Simulation summary

Task: estimate the RPBE result for grain boundary diffusion of Ni along the Σ5 (210)[001] symmetric tilt grain boundary in fcc Ag (remark: the same calculation in r2SCAN missed its lab check; may depend on the cell's width).
Answer: segregation energy from its most stable site in bulk Ag (negative if bound) -0.26 eV